Calculated properties

| formula | system | theory | shortest Sc–Cl bond length (central atom to ligand) [Å] | longest Sc(center)–Cl(ligand) distance [Å] | Sc–O interatomic distance [Å] | minimum Cl-Sc-Cl angle [°] | widest Cl–Sc–Cl angle [°] | narrowest Cl–Sc–O angle [°] |
|---|---|---|---|---|---|---|---|---|
| gaseous ScCl3(OH2)⁻ | doublet, anion of: aquatrichloroscandium | ωB97X-D3(BJ) | 2.405 | 2.473 | 2.400 | 114 | 126 | 77 |